Calculated properties

C_i near the SiO2/4H-SiC interface, polar (0001) and (000-1) faces, 1.0 Å into the amorphous SiO2 from interface 1, the Si face, (0001), of 4H-SiC against SiO2, bonded to 1 H + 1 O + 1 Si at charge +2, bonded to 1 O + 3 Si at charge -2 | HSE06 hybrid DFT (remark: one site in one model; one charge is only metastable; includes a wider rearrangement of the stack; this method missed its lab check) | (-1/-2) charge transition level above the VBM of 4H-SiC: 3.78 eV | -1/-2 ionization level below the CBM of 4H-SiC: -0.64 eV | (-1/-2) charge transition level above the a-SiO2 VBM: 6.00 eV | trap level (-1/-2) below E_C of a-SiO2: 1.47 eV